Simulation summary

We ran DD-r2SCAN on Cd_Sn in rutile stannic oxide (total magnetic moment 3 μB for q = +1 and 2 μB for q = 0, metastable configuration at q = 0) (remark: from an extrapolated curve; such barriers missed their lab check, and real ones can be far lower) and found that its classical electron-capture energy barrier from the crossing of the configuration-coordinate curves, initial charge +1 is 1.65 eV.
When the Li_i-Sn_Hf associate in monoclinic hafnia (P21/c) (total magnetic moment 1 μB for q = 0 and 0 μB for q = -1, metastable configuration at q = 0) is calculated with r2SCAN (remark: one charge is never the lowest (negative U); the host also self-traps holes; such barriers missed their lab check, and real ones can be far lower), the classical hole-capture energy barrier from the crossing of the configuration-coordinate curves, initial charge -1 is 1.32 eV and the Eb (Marcus), hole capture, q = -1 is 1.20 eV.
When Fe on Ga's site next to In on Ga's site in wurtzite GaN (P63mc) (net spin 5 μB at charge 0 and 4 μB at charge -1, in a metastable form at charge -1) is calculated with DD-r2SCAN (remark: such barriers missed their lab check, and real ones can be far lower), the classical electron-capture energy barrier from the crossing of the configuration-coordinate curves, initial charge 0 is 0.00 eV and the Marcus barrier for electron capture in charge state 0 is 0.00 eV.
When Pt_In in ZB indium(III) phosphide (net magnetization 2 μB (q = +1), 3 μB (q = 0)) is calculated with HSE06 (remark: the spin is unsure; such barriers missed their lab check, and real ones can be far lower), the classical electron-capture energy barrier from the crossing of the configuration-coordinate curves, initial charge +1 is 1.09 eV, the Marcus barrier for electron capture in charge state +1 is 1.49 eV and the Eb (Marcus), hole capture, q = 0 is 0.04 eV.
We ran DD-r2SCAN on the V_Al-Mg_Al associate in w-aluminum nitride (net magnetization 2 μB (q = 0), 3 μB (q = -1)) (remark: the spin is unsure; may be a broken-symmetry spin state; the carrier changes its orbital on the way; such barriers missed their lab check, and real ones can be far lower) and found that its classical hole-capture energy barrier from the crossing of the configuration-coordinate curves, initial charge -1 is 0.73 eV and its Eb (Marcus), hole capture, q = -1 is 0.90 eV.
We ran HSE06 on the H_i-Y_Zr associate in HfZrO4 (HZO) (Pc) (net magnetization 0 μB (q = 0), 1 μB (q = -1)) (remark: one charge is never the lowest (negative U); from an extrapolated curve; such barriers missed their lab check, and real ones can be far lower) and found that its classical electron-capture energy barrier from the crossing of the configuration-coordinate curves, initial charge 0 is 0.16 eV and its Marcus barrier for electron capture in charge state 0 is 0.18 eV.
When N_O in anatase titania (net magnetization 1 μB (q = 0), 0 μB (q = -1)) is calculated with r2SCAN (remark: one charge is never the lowest (negative U); such barriers missed their lab check, and real ones can be far lower), the classical electron-capture energy barrier from the crossing of the configuration-coordinate curves, initial charge 0 is 0.06 eV and the Marcus barrier for electron capture in charge state 0 is 0.08 eV.
When Ga_Zr in baddeleyite (zirconium dioxide) (net magnetization 3 μB (q = +2), 2 μB (q = +1)) is calculated with HISS (remark: the same atoms are lower as another defect; the host also self-traps holes; such barriers missed their lab check, and real ones can be far lower), the classical hole-capture energy barrier from the crossing of the configuration-coordinate curves, initial charge +1 is 0.06 eV and the Eb (Marcus), hole capture, q = +1 is 0.06 eV.
We ran HSE06 on Ru_Ti in tetragonal STO (net magnetization 1 μB (q = -1), 0 μB (q = -2)) (remark: the carrier changes its orbital on the way; depends on the cell's size; may include a distortion of the host itself; such barriers missed their lab check, and real ones can be far lower) and found that its classical electron-capture energy barrier from the crossing of the configuration-coordinate curves, initial charge -1 is 0.00 eV, its Marcus barrier for electron capture in charge state -1 is 0.00 eV and its Eb (Marcus), hole capture, q = -2 is 1.73 eV.
When the V_O-V_O associate in alpha-aluminum oxide (R-3c) (net magnetization 1 μB (q = +1), 0 μB (q = 0)) is calculated with HISS (remark: such barriers missed their lab check, and real ones can be far lower), the classical electron-capture energy barrier from the crossing of the configuration-coordinate curves, initial charge +1 is 2.33 eV and the Marcus barrier for electron capture in charge state +1 is 1.99 eV.
When the N_O-Li_Zn associate in monoclinic InGaZnO4 (IGZO) (P2/m) (ordered-cation cell, O site, neighbours 2 Ga + 2 Zn, d_avg = 2.03 Å, M = 1 μB (q = +3), M = 2 μB (q = +2), metastable at q = +3) is calculated with HSE06 (remark: it has rearranged away from the named sites; one charge is never the lowest (negative U); one charge would lose its carrier to a band; from an extrapolated curve; such barriers missed their lab check, and real ones can be far lower), the classical electron-capture energy barrier from the crossing of the configuration-coordinate curves, initial charge +3 is 0.37 eV, the Marcus barrier for electron capture in charge state +3 is 0.51 eV and the Eb (Marcus), hole capture, q = +2 is 0.39 eV.
When the V_O-Li_Ga associate in β-gallium(III) oxide (C2/m) (O site with 3 Ga neighbours at a mean 1.91 Å and Ga site with 6 O neighbours at a mean 2.00 Å, magnetic moment 1 μ_B at q = -1 and 0 μ_B at q = -2, metastable configuration at q = -2) is calculated with HISS (remark: one charge is never the lowest (negative U); one vibration describes it poorly; the host also self-traps holes; such barriers missed their lab check, and real ones can be far lower), the classical hole-capture energy barrier from the crossing of the configuration-coordinate curves, initial charge -2 is 1.07 eV and the Eb (Marcus), hole capture, q = -2 is 0.79 eV.
We ran r2SCAN on Si on C's site next to interstitial F in 4H-SiC (P63mc) (on the hexagonal site of C, net spin 0 μB at charge +1 and 1 μB at charge 0, in a metastable form at charge +1) (remark: one charge is never the lowest (negative U); the carrier changes its orbital on the way; one vibration describes it poorly; from an extrapolated curve; such barriers missed their lab check, and real ones can be far lower) and found that its classical electron-capture energy barrier from the crossing of the configuration-coordinate curves, initial charge +1 is 0.13 eV, its Marcus barrier for electron capture in charge state +1 is 0.03 eV and its Eb (Marcus), hole capture, q = 0 is 0.01 eV.
When Pd on Mg's site in MgO (Fm-3m) (net spin 2 μB at charge 0 and 1 μB at charge -1) is calculated with DD-r2SCAN (remark: from an extrapolated curve; such barriers missed their lab check, and real ones can be far lower), the classical electron-capture energy barrier from the crossing of the configuration-coordinate curves, initial charge 0 is 0.54 eV.
When V_Si in zircon-type ZrSiO4 (total magnetic moment 0 μB for q = -2 and 1 μB for q = -3, metastable configuration at q = -3) is calculated with HSE06 (remark: one charge is never the lowest (negative U); such barriers missed their lab check, and real ones can be far lower), the classical electron-capture energy barrier from the crossing of the configuration-coordinate curves, initial charge -2 is 0.02 eV and the Marcus barrier for electron capture in charge state -2 is 0.02 eV.
We ran DD-r2SCAN on N_i in bixbyite indium(III) oxide (net magnetization 0 μB (q = +3), 1 μB (q = +2)) (remark: the host also self-traps holes; such barriers missed their lab check, and real ones can be far lower) and found that its classical hole-capture energy barrier from the crossing of the configuration-coordinate curves, initial charge +2 is 0.01 eV and its Eb (Marcus), hole capture, q = +2 is 0.01 eV.
When the H_i-V_O associate in α-quartz silicon dioxide (P3221) (net magnetization 0 μB (q = +1), 1 μB (q = 0)) is calculated with DD-r2SCAN (remark: one charge is never the lowest (negative U); one vibration describes it poorly; from an extrapolated curve; such barriers missed their lab check, and real ones can be far lower), the classical electron-capture energy barrier from the crossing of the configuration-coordinate curves, initial charge +1 is 0.03 eV and the Marcus barrier for electron capture in charge state +1 is 0.00 eV.
We ran HSE06 on the F_i-Sn_Si associate in diamond cubic silicon (total magnetic moment 1 μB for q = 0 and 0 μB for q = -1, metastable configuration at q = 0) (remark: one charge is never the lowest (negative U); from an extrapolated curve; such barriers missed their lab check, and real ones can be far lower) and found that its classical hole-capture energy barrier from the crossing of the configuration-coordinate curves, initial charge -1 is 0.02 eV.